DFT results

When the CF3CF⁺ + H + 2e⁻ channel in electron ionization of gaseous CF3CHF (parent molecule: 1,2,2,2-tetrafluoroethyl radical) is calculated with ωB97M-V//ωB97X-D3(BJ) (remark: not checked against measurements), the 0 K thermochemical threshold energy is 14.42 eV. When the band of the antisymmetric C-H stretch of CH3 bonded to N (the lower in wavenumber of 2 such; 5 modes per cell) at the reacting site before the step O-Hf(C5H5)(NMe2)2* → O-HfH(C5H5)(NMe2)* + MeN=CH2 (earlier: HfCp(NMe2)3 binds at O-H and loses NMe2 as HNMe2) on α-cristobalite SiO2(101) surface with 4.9 single silanol groups per nm² (supercell cross-section 1.6 nm²) is calculated with GGA-PBEsol (remark: such values missed their lab check in r2SCAN+rVV10), the ω_harm (intensity-weighted mean) is 2943 cm⁻¹. When O vacancy decorated with 2 H atoms near the amorphous HfO2/amorphous InGaZn4O7 interface (0.2 Å into the a-HfO2 from interface 1) is calculated with TASK (remark: one site in one model; a metastable level in HSE06; the same calculation in HSE06 missed its lab check), the ε(+1/0) − E_VBM, a-InGaZn4O7 is 0.40 eV. We ran HSE on Ni on Al's site in ScAl7N8 (Cm) (an ordered alloy, on the 2a site with 4 N neighbours at a mean 1.91 Å) (remark: less sure for a partly filled d or f shell; the host's gap may be too narrow; this method missed its lab check) and found that its donor level (+1/0) above Ev is 0.32 eV, its donor level (+1/0) below Ec is 5.05 eV, its acceptor level (0/−1) above Ev is 2.05 eV, its acceptor level (0/−1) below Ec is 3.33 eV, its double acceptor level (−1/−2) above Ev is 4.49 eV and its double acceptor level (−1/−2) below Ec is 0.89 eV. We ran r²SCAN-D4//ωB97X-D3(BJ) on gaseous AlH2(OtBu) (name: (tert-butoxo)dihydridoaluminium) (remark: not checked against measurements; the ion is at best metastable) and found that its adiabatic EA is 0.29 eV and its first VDE of the corresponding monoanion is 1.06 eV. We ran HSE06 on r²SCAN geometries on an In atom (bonded to 5 O; to 6 O without the defect; 2.52 Å from the defect) at an O vacancy (charge 0; the missing O was bonded to 3 In; nearest metals In at 2.0 Å, Zn at 2.2 Å, In at 2.4 Å, In at 2.5 Å and In at 2.9 Å) in amorphous indium gallium zinc oxide with an atomic ratio of In:Ga:Zn = 5:1:3 (remark: such values missed their lab check, which had only other elements; a learned potential made the glass; the structure isn't a minimum in HSE06; it may ionize in a larger cell) and found that its C_Q (e²qQ/h) of ¹¹⁵In is 168 MHz. When an O atom (bonded to 2 In, 1 Ga and 1 Zn at 1.95 to 2.33 Å) in amorphous indium gallium zinc oxide with an atomic ratio of In:Ga:Zn = 5:1:6 (pristine, quenched model 2) is calculated with HSE06 on r²SCAN geometries (remark: such values missed their lab check; a learned potential made the glass), the oxygen-17 quadrupolar coupling C_Q is -1.15 MHz. We ran r²SCAN+rVV10 on rescaled rev-vdW-DF2 geometries on Cu in place of one Ru atom 4.3 Å below the Al-terminated RuAl(100) surface (remark: the same calculation in rev-vdW-DF2 missed its lab check on pure metals) and found that its substitution energy of Cu for Ru relative to bulk Cu and bulk Ru is 0.16 eV. We ran transition-state theory on r²SCAN-D4//PBE0-D3(BJ) with Lindemann falloff on the gas-phase reaction Ta((CH3)3CN)(N(CH3)2)3 → TaH((CH3)3CN)(N(CH3)2)2 + CH3NCH2 (remark: the same calculation in ωB97M-V missed its lab check on main-group rates; the saddle lies below the separated products) and found that its log10(k/s⁻¹) at 300 °C and 100 Pa N2 is -3.7. When subsurface H migration toward the Si-terminated (112) surface of tetragonal-phase WSi2 (the most weakly bound atom of an adsorbed layer of 9.7 H atoms/nm² (8 per cell), with the others left on the surface, from its most stable site 2.15 to 4.3 Å deep to that up to 2.15 Å deep, no tunneling) is calculated with rev-vdW-DF2 + harmonic transition-state theory (remark: not checked against measurements), the base-10 logarithm of the rate constant in s⁻¹ at 200 °C is 13.0, the base-10 logarithm of the rate constant in s⁻¹ at 300 °C is 13.1 and the base-10 logarithm of the rate constant in s⁻¹ at 400 °C is 13.1. When aqueous [SbCl2(OH)2]⁻ (seesaw, singlet) is calculated with B3LYP-D4/C-PCM with no outer waters, the O–H bond length of the H with the most positive partial charge is 0.973 angstrom, the zero-point vibrational energy is 71.2 kJ mol⁻¹ and the antimony coordination number (CN) is 4. When a pair made of a H interstitial and a H interstitial in corundum (Al2O3) (charge 0, Ci symmetry, local vibrational mode: the 2nd highest of 5, mainly a rattling of the whole H2 molecule) is calculated with r²SCAN, the harmonic frequency is 1269 cm⁻¹ and the wavenumber ν̃ in the harmonic approximation for ²H on both H sites of the defect is 942 cm⁻¹. When the reaction Ge (adatom) + Si (top layer) → Ge (top layer) + Si (adatom) (an adatom's exchange into the top layer) on clean Si0.5Ge0.5(001)-2×1, strained to the lattice of Si (−2.0%) (2.36 nm² cell) is calculated with transition-state theory on RPBE//r²SCAN+rVV10 (remark: not checked against measurements; one random arrangement of the alloy), the lg(k/s⁻¹) at 400 °C is 4.8, the lg(k/s⁻¹) at 600 °C is 6.7, the lg(k/s⁻¹) at 800 °C is 7.9 and the lg(k/s⁻¹) at 1000 °C is 8.7. When an Au-on-Ta substitution in TaSi2 (P6222) is calculated with optB86b-vdW on r²SCAN geometries (remark: not checked against measurements), the solution energy of Au relative to bulk Au and bulk Ta is 3.59 eV. We ran r²SCAN+rVV10 on a 2-atom W cluster on Rh(111) (lowest form found, unreacted with the surface) (remark: this method missed its lab check; the slab's magnetism may be an artefact) and found that its cluster binding energy per atom vs. separated adatoms on the surface (positive = bound) is -0.09 eV, its adatom detachment energy (one atom, final state an isolated adatom) is -0.19 eV, its formation energy per atom with respect to bulk metal is 2.08 eV and its mean adsorption energy per atom relative to free atoms (positive = exothermic) is 6.28 eV. When the reaction Hf(NMe2)4 → Hf(NMe2)3* + NMe2* (Hf(NMe2)4 = tetrakis(dimethylamido)hafnium) at a full inhibitor layer of hexafluoroacetylacetone (enol) (bound by Hhfac → C5HO2F6* + ½ H2; 2.7 per nm²), less one molecule per cell, on clean (111) surface of copper (1.48 nm² supercell, gas pressure 10 Pa) is calculated with transition-state theory on r²SCAN+rVV10 (remark: not checked against measurements; the inhibitors move aside, over an unknown barrier; the product can fall back, so it assumes a further step that takes 1 s; with estimated vibrations), the lg(r_net / s⁻¹) per site, competing pathways excluded, T = 150 °C is -19.9, the lg(r_net / s⁻¹) per site, competing pathways excluded, T = 250 °C is -19.6 and the lg(r_net / s⁻¹) per site, competing pathways excluded, T = 350 °C is -19.4. When the surface reaction CH3CCHC(CH3)O_ads → CH3CCHCCH3_ads + O_ads on CoSi(100), Co/Si termination is calculated with RPBE//rev-vdW-DF2 (remark: not checked against measurements), the reaction energy for separately adsorbed reactants and products is -0.04 eV. When the elementary step WCl6* + Al* → WCl5* + AlCl* on W(110) is calculated with RPBE//rev-vdW-DF2 (remark: this method puts whole depositions too far uphill), the reaction energy for separately adsorbed reactants and products is -3.47 eV. We ran RPBE//rev-vdW-DF2 on COH* → OH* + C* on Si-terminated NbSi2(10-12) and found that its Ea from the adsorbed reactant is 0.69 eV. When the splitting of surface-bound CH3O into surface-bound HCHO and one hydrogen adatom on the (001) face of beta-Mo2N terminated by molybdenum and nitrogen is calculated with RPBE//rev-vdW-DF2, the Ea from the adsorbed reactant is 0.92 eV. We ran ωB97M(2) with measured sublimation enthalpies and rev-vdW-DF2's formation energy of the solid on the reaction 2 Ir(CH2CHCH2)(CO)3(g) + 11 AlH3(N(CH3)3)(g) → Ir2Al9(s) + 2 AlH2(CH2CHCH2)(g) + 11 N(CH3)3(g) + 6 CO(g) + 29/2 H2(g) (remark: the same calculation in ωB97M-V missed its lab check) and found that its ΔrH(298 K) is 1.42 eV. When wurtzite AlN with La on 16.7% of the cation sites ((0001) film at +2% biaxial strain, one quasi-random Al40La8N48 cell) is calculated with GGA-PBEsol (remark: the same calculation in r2SCAN+rVV10 missed its lab check), the thickness-extensional coupling factor squared, k_t² is 8.0 %. We ran r²SCAN+rVV10 on the ligand transfer F* + SiHCl(CH3)2 → H* + SiFCl(CH3)2, which hands H to a top Zn atom (originally bonded to 4 F and 1 O) on fluorinated w-ZnO(10-10) (11.9 F/nm²) (1.34 nm^2 surface supercell) (remark: other bonds change too; the surface is metastable, as it has a lower form) and found that its ΔE_ZPE for the barrier measured from the adsorbed state is -0.03 eV, its ΔZPE of the transition state relative to the separated reactants is 0.01 eV and its zero-point contribution to the reaction energy with reactants and products both at infinite separation is -0.02 eV. We ran scalar-relativistic CCSD(T) on an isolated neutral Xe–Hg atom pair (lowest state identified, atoms colliding head-on, vs. initial relative kinetic energy) (remark: not checked against measurements) and found that its internuclear separation at closest approach for E = 1 eV is 2.744 angstrom, its internuclear separation at closest approach for E = 3 eV is 2.365 angstrom, its internuclear separation at closest approach for E = 10 eV is 1.964 angstrom, its internuclear separation at closest approach for E = 30 eV is 1.635 angstrom, its internuclear separation at closest approach for E = 100 eV is 1.313 angstrom and its internuclear separation at closest approach for E = 300 eV is 1.052 angstrom. We ran BEEF-vdW on rescaled rev-vdW-DF2 geometries on Hf in place of one Co atom 0.7 Å below the Si-terminated CoSi2(111) surface (remark: the same calculation in rev-vdW-DF2 missed its lab check on pure metals; the thin clean slab is slightly more stable with its upper planes slid) and found that its incorporation energy of Hf in place of Co with respect to crystalline Hf and ferromagnetic crystalline Co is 0.92 eV. When the aqueous Si etch reaction in which water assisted by NH2(CH2)2NH2 splits the Si-Si bond of the model cluster Si(SiH3)2(OH)-SiH3 (with 3 extra explicit water molecules and 1 M etchant, via an associative route) is calculated with r²SCAN-D4/SMD//B3LYP-D4 (remark: this method missed its lab check), the relative Gibbs energy of the pre-reactive complex (25 °C, separated reactants as zero) is -6.2 kJ mol⁻¹, the Gibbs free energy difference ΔG at 25 °C of transition state 1 (Si-O formation accompanied by H transfer) with respect to the sum of the isolated reactants is 36.4 kJ mol⁻¹, the G(first intermediate, adduct) − G(separated reactants) at 25 °C is 25.3 kJ mol⁻¹, the ΔG(separated reactants → TS2) at 25 °C (H transfer with Si–Si bond breaking) is 31.3 kJ mol⁻¹, the ΔG of the second intermediate vs. separated reactants (bond broken, new group bound to the center, 25 °C) is 16.3 kJ mol⁻¹ and the free energy of the third activated complex (H transfer) relative to the sum of the individual reactant free energies at 25 °C is 13.8 kJ mol⁻¹. We ran PBEsol ΔSCF on r²SCAN+rVV10 geometries on a Cl atom (bonded to 3 Ir of the surface) of the adsorbed product of the step TaCl5 → TaCl4* + Cl* on pristine iridium (111) substrate (at a coverage of 0.98/nm²) (remark: not checked against measurements; the product may have lower forms) and found that its Cl 2p3/2 CLS w.r.t. site-averaged Ta-bound Cl in TaCl5(g) (adsorbate-free surface WF added) is -1.47 eV. We ran harmonic transition-state theory on r²SCAN+rVV10//rev-vdW-DF2 on cleavage of oxygen from surface-bound MoOCl3, with MoCl3 and O both staying adsorbed, on Mo3Si(110) terminated by silicon (remark: the same calculation in rev-vdW-DF2 missed its lab check on barriers; the barrier may be too low, as DFT didn't follow the whole path) and found that its log₁₀ of the forward rate constant kf (s⁻¹) at 200 °C is 5.9, its log₁₀ of the forward rate constant kf (s⁻¹) at 300 °C is 7.2, its log₁₀ of the forward rate constant kf (s⁻¹) at 400 °C is 8.1, its lg(k_rev/s⁻¹) at 300 °C, site-normalised, unit coverages is 5.8 and its base-10 logarithm of the reactive sticking coefficient at 300 °C is 0.0. We ran r²SCAN-D4//ωB97X-D3(BJ) on the gas-phase dissociative ionization e⁻ + SiMe3(OCH2CF3) → SiMe2(OCH2CF3) + CH3⁺ + 2 e⁻ (remark: not checked against measurements) and found that its 0 K thermochemical threshold energy is 13.82 eV. When a pair made of a H interstitial and a N vacancy in beta-Si3N4 (P63/m) (charge -1, spin 1/2, on the N site with 3 Si at a mean 1.74 Å, about C1 symmetry, nucleus: N with 3 Si at 1.73 to 1.77 Å, 1.77 Å from the atom with the most spin) is calculated with r²SCAN on HSE06 geometries (remark: this charge is never the stable one; in a test radical the isotropic part was over 25% off the all-electron value), the ¹⁴N Fermi contact hyperfine constant is 38.4 MHz and the dipolar hyperfine coupling T of ¹⁴N (A∥ = A_iso + 2T) is 2.58 MHz. When amorphous InGaZnO4 (quenching rate = 3 K/ps) containing one interstitial O2 molecule (charge -1, as a superoxide ion, with O bonded to Zn at 2.13 Å, and O bonded to Zn at 2.11 Å) is calculated with r²SCAN (remark: a learned potential made the glass), the interatomic distance in the O–O bond is 1.323 angstrom, the wavenumber of the highest harmonic normal mode of the defect in a frozen host is 1189 cm⁻¹ and the average net Bader charge on that O is -0.40 e. When the reaction CCC* → C2* + C* on Ni/Si-terminated NiSi(111) is calculated with harmonic transition-state theory on r²SCAN+rVV10//rev-vdW-DF2 (remark: the same calculation in rev-vdW-DF2 missed its lab check on barriers; the surface itself rearranges; a much lower path may exist), the lg(k_rev/s⁻¹) at 300 °C, site-normalised, unit coverages is -5.1.